Calculated properties

| Crystal | Theory | Valence offset (film less substrate) [eV] | Conduction offset (film less substrate) [eV] |
|---|---|---|---|
| PbS(111) [Fm-3m] on CaCd2P2(0001) [P-3m1] | r2SCAN+rVV10 with HSE06 band edges | -0.112 | -1.29 |
| Cmc21 Cs2Se3(010) on C2/c Ba2ZnO3(001) | r2SCAN+rVV10 with HSE06 band edges | 0.946 | -1.88 |
| RbLuSe2(11-20) [R-3m] on MoTe2(0001) [P63/mmc], fit 2 | r2SCAN+rVV10 with HSE06 band edges | -0.00484 | 1.44 |
| I-42d CdSiAs2(110) on I4/mcm AgAuF4(110) | r2SCAN+rVV10 with HSE06 band edges | 1.25 | 0.403 |
| Ba2SnO4(001) [I4/mmm] on GaP(110) [F-43m] | r2SCAN+rVV10 with HSE06 band edges | -1.36 | 0.848 |
| Fm-3m PbSe(110) on Pnnm InS(010) | r2SCAN+rVV10 with HSE06 band edges | 0.992 | -0.585 |
| HfO2(100) [Pca21] on MgTi2O5(110) [Cmcm] | r2SCAN+rVV10 with HSE06 band edges | 0.0164 | 1.61 |
| MoTe2(0001) [P63/mmc] on InSe(0001) [R3m] | r2SCAN+rVV10 with HSE06 band edges | 0.524 | 0.609 |